DFT results

compound & symmetry & system & theory & remark & result \\
\hline
reaction TaH(NH3)Cp2* → TaHCp2* + NH3* on N-terminated ε-TaN(10-11) & - & - & rev-vdW-DF2 & this method missed its lab check; an adsorbate's ring lies on the surface, and has nearly left its metal; the barrier may be far too high, as the path may not begin at the reactant's lowest pose & forward activation barrier from the adsorbed reactant 0.77 eV \\
SiH3 adsorbed on Ni/Si-terminated NiSi(111) precovered with 1.9 dmap per nm² & - & 1.54 nm² cell, dmap: 1-dimethylamino-2-propoxide & optB88-vdW//rev-vdW-DF2 & the same calculation in rev-vdW-DF2 missed its lab check on clean surfaces; the layer has a lower arrangement that the search missed; the clean surface's cell may differ in width & coverage-induced change in adsorption energy from the clean surface (positive if weaker) -0.02 eV \\
polar orthorhombic (Pca21) HfO2 with Y on 12.5% of the cation sites and compensating vacancies on 3.12% of the O sites & - & (001) film with εxx = εyy = 0% in the film plane, one Hf28Y4O62 SQS supercell, homogeneous reversal via space group Pbcm, O atoms traversing the cation planes & HSE06 on r2SCAN+rVV10 geometries & - & calculated bandgap energy (at the transition state) 4.87 eV \\
α-aluminum oxide & R-3c, #167 & germanium incorporated on the aluminum sublattice paired with the oxygen vacancy (GeAl–VO), total magnetic moment 0 μB for q = +1 and 1 μB for q = 0 & DD-r2SCAN & such barriers missed their lab check, and real ones can be far lower & classical electron-capture energy barrier from the crossing of the configuration-coordinate curves, initial charge +1 0.75 eV; Eb (Marcus), electron capture, q = +1 0.52 eV \\
nickel monoaluminide & Pm-3m, #221 & Mn_Al–O_Ni pair with O off-center, CsCl structure, 108-atom host supercell, relaxed distance 2.11 Å, ideal site distance 2.48 Å, 3 common host neighbors, O with 3 Al and 1 Ni neighbors & r2SCAN & - & atomic magnetic moment of manganese 3.83 μB; atomic magnetic moment of oxygen 0.03 μB \\
diamond cubic silicon & - & substitutional gold dopant paired with a chromium interstitial (Au_{Si}–Cr_{i}), charge -1, spin 2, about Cs symmetry, nucleus: Si with 4 Si at 2.32 to 2.36 Å, 4.83 Å from the atom with the most spin & r2SCAN on HSE06 geometries & sensitive to the k-mesh & spin density integrated over the atom's Voronoi cell 0.030 electrons \\
zircon (ZrSiO4) & - & aluminum incorporated on the silicon sublattice paired with the oxygen vacancy (AlSi–VO), charge 0, spin 1/2, about Cs symmetry, nucleus: Zr with 7 O at 2.07 to 2.25 Å, 3.69 Å from the atom with the most spin & r2SCAN on HSE06 geometries & the isotropic part is numerically unsure by about 3 MHz; the isotropic part lacks core polarization; in a test radical the isotropic part was over 25% off the all-electron value & isotropic hyperfine parameter a for zirconium-91 -35.5 MHz \\
shorted FeCAP made of (001)-oriented Pca21 Hf0.5Zr0.5O2 and W(110) electrodes & - & 8 cation planes thick, ordered alloy, bcc W strained to fit the film, abrupt single-domain model, polarization counted from cubic fluorite, with Ru in place of the metal of the electrode's first plane at its top interface, polarized away from the top interface, at the interface that the polarization points toward & r2SCAN+rVV10 & not checked against measurements & 2D density of Hf(film)···W(electrode) close contacts 15.1 per nm²; minimum d(Hf–W) across the interface (film Hf, electrode W) 2.86 Å; mean contact distance between the film's hafnium and the electrode's tungsten atoms 3.31 Å \\
CH3CH2OH adsorbed on Ru(0001) precovered with 2.9 tmm per nm² & - & 1.02 nm² cell, tmm: trimethylenemethane & rev-vdW-DF2 & this method missed its lab check on clean surfaces; it binds differently on the clean surface & coverage-induced change in adsorption energy from the clean surface (positive if weaker) 0.52 eV \\
formation of solid ZrSi2 from ZrF4(g), 2 Si2Cl6(g) and 6 H2(g) with release of 2 SiF2(g) and 12 HCl(g) & - & - & optB88-vdW//rev-vdW-DF2 & this method missed its lab check, putting depositions too far uphill & ZPE-uncorrected reaction energy (electronic energies only) 12.01 eV; reaction free energy at 200 °C with each gas at 1 bar 8.19 eV; reaction free energy at 300 °C with each gas at 1 bar 7.42 eV; reaction free energy at 400 °C with each gas at 1 bar 6.67 eV \\
cubic Y2O3 & Ia-3 & Si on Y's site next to Zr on Y's site, charge +1, spin 1/2, on the Y site with 6 O at a mean 2.28 Å and the Y site with 6 O at a mean 2.28 Å, about C1 symmetry, nucleus: O with 1 Si at 1.66 Å, 2 Y at 2.49 to 2.66 Å and 1 Zr at 2.76 Å, 2.76 Å from the atom with the most spin & HSE06 & this charge is never the stable one & p-orbital spin population in the atom's PAW sphere 0.009 electrons \\
hydroxyl-terminated monoclinic HfO2 (-111) (terminal OH: 2.3 nm⁻², bridging OH: 2.3 nm⁻², H2O: 2.3 nm⁻²) & - & C atom (bonded to 3 H and C; C-C 1.49 Å) of intact adsorbed acetylacetone (enol), adsorbate coverage of 0.76 per nm² & r2SCAN ΔSCF on r2SCAN+rVV10 geometries & its lab check passed, but had no case like this; at best metastable, as a reacted form is lower & C 1s binding energy (referenced to the vacuum level of the adsorbate-free surface, calibrated to one measured line) 290.38 eV \\
interstitial O close to the interfaces between SiO2 and both polar basal faces of 4H-SiC (model 3) & - & Si-face 4H-SiC(0001)/SiO2 interface 1, 5.6 Å on the 4H-SiC side, 1 C + 2 Si coordination for charge +2, 4 Si coordination for charge -2 & HISS & one site in one model; a metastable level in HSE06; a charge may be bound only by the small cell; its depth differs with its charge; the same calculation in HSE06 missed its lab check & ε(-1/-2) − E_VBM, 4H-SiC 2.09 eV \\
interfacial Ge dangling bond (Si₂Ge back-bonds) at SiO2 on unstrained Si0.75Ge0.25(001) & - & 0.9 Å into the Si0.75Ge0.25 from interface 1, total charge 0, reaction: Ge• + HF → Ge-F + H & HISS + transition-state theory with a kT/h prefactor & one path at one site in one model; the released atom ends up bonded, not free; the products have a lower arrangement; not checked against measurements & decadic logarithm of the ZPVE-corrected rate constant of the reverse reaction in s⁻¹ at 125 °C 1.7; decadic logarithm of the ZPVE-corrected rate constant of the reverse reaction in s⁻¹ at 400 °C 6.5 \\
α-cristobalite SiO2(101) surface with 4.9 single silanol groups per nm² & - & Cl atom (bonded to W; one of 3 alike) of intact adsorbed WCl5, adsorbate coverage of 0.61 per nm² & r2SCAN on r2SCAN+rVV10 geometries & - & atoms-in-molecules (AIM) charge on Cl in the ground state -0.47 e \\
amorphous Ga2O3 & - & O atom (bonded to 3 Ga; 2.92 Å from the defect) at an O vacancy (charge +2; the missing O was bonded to 3 Ga; nearest metals Ga at 1.4 Å, Ga at 2.0 Å, Ga at 2.3 Å, Ga at 2.7 Å and Ga at 3.3 Å) & HSE06 on r2SCAN geometries & such values missed their lab check; a learned potential made the glass & ¹⁷O QCC (C_Q) 5.40 MHz \\
single Mn adatom on a MoTe2 monolayer & - & - & transition-state theory on rev-vdW-DF2 with r2SCAN+rVV10's prefactor & the same calculation in r2SCAN+rVV10 missed its lab check on barriers; a closer site of lower spin may have been missed & surface-diffusion hop rate per path, lowest-barrier direction, 25 °C 3e+09 s⁻¹; surface-diffusion hop rate per path, lowest-barrier direction, 100 °C 1.3e+10 s⁻¹; surface-diffusion hop rate per path, lowest-barrier direction, 250 °C 7e+10 s⁻¹; surface-diffusion hop rate per path, lowest-barrier direction, 400 °C 1.8e+11 s⁻¹ \\
the reaction CH3CH* → CH3* + CH* on Al/Cu-terminated θ-CuAl2(101) & - & - & harmonic transition-state theory on RPBE//rev-vdW-DF2 & the surface itself rearranges & log10 of the forward rate constant in s⁻¹ at 200 °C -4.5; log10 of the forward rate constant in s⁻¹ at 300 °C -1.5; log10 of the forward rate constant in s⁻¹ at 400 °C 0.6; log₁₀(k_−1/s⁻¹), reverse step, per site with θ = 1 for each reacting adsorbate, T = 300 °C -0.3 \\
AlGaSb2 & P-4m2, #115 & niobium incorporated on the gallium sublattice (NbGa), alloy with an ordered atomic arrangement & r2SCAN+rVV10 & the spin is unsure & unpaired-electron count n_unp at a net charge of +1 1; unpaired-electron count n_unp at a net charge of 0 2; local magnetic moment on the Nb atom in charge state +1, within its PAW sphere 0.81 μB; local magnetic moment on the Nb atom in charge state 0, within its PAW sphere 1.40 μB \\
C_O-H complex near the a-Al2O3/a-InGaZn4O7 interface & - & d_int = 6.6 Å (in a-InGaZn4O7, from interface #1) & HSE06 & one site in one model & net spin magnetic moment in charge state +3 0.00 μB \\
gas-phase dissociation Hf(OMe)4(py) → Hf(OMe)3(py) + OCH3 & - & py: pyridine & PBE0-D3(BJ)//ωB97X-D3(BJ) & not checked against measurements & dissociation energy at 0 K 4.03 eV \\
12.5 cat.% La-doped tetragonal (P42/nmc) HfO2 with charge-compensating vacancies on 3.12% of the oxygen sites and the dopants filling consecutive cation planes perpendicular to the c axis of the polar phase & - & Hf28La4O62 supercell, cell shape and volume relaxed to zero stress & r2SCAN & the same calculation in r2SCAN+rVV10 missed its lab check; the polar phase is strongly distorted; the tetragonal cell is distorted, and is tetragonal only on average & energy difference from the polar Pca2_1 phase, E − E(Pca2_1) -25.8 meV per formula unit \\
amorphous In-Ga oxide (In:Ga = 1:1) & - & O atom (bonded to 2 In and 1 Ga; 2.95 Å from the defect) at an O vacancy (charge +2; the missing O was bonded to 3 In and 1 Ga; nearest metals In at 2.3 Å, Ga at 2.4 Å, In at 2.6 Å, In at 2.8 Å and In at 3.8 Å) & r2SCAN & such values missed their lab check; a learned potential made the glass & ¹⁷O QCC (C_Q) 5.57 MHz; asymmetry parameter of the nuclear quadrupole interaction 0.58 \\
diamond (carbon) & - & substitutional aluminum dopant paired with a substitutional magnesium dopant (AlC–MgC), charge 0, spin 1/2, about Cs symmetry, nucleus: C with 4 C at 1.53 to 1.55 Å, 2.43 Å from the atom with the most spin, mean of 2 alike & HSE06 & - & smallest-magnitude principal value of the ¹³C hyperfine tensor 7.74 MHz; intermediate-magnitude principal value of the ¹³C hyperfine tensor 7.96 MHz; ¹³C hyperfine tensor eigenvalue with the largest absolute value 16.0 MHz; core spin-polarisation contribution to the ¹³C Fermi contact term -2.77 MHz \\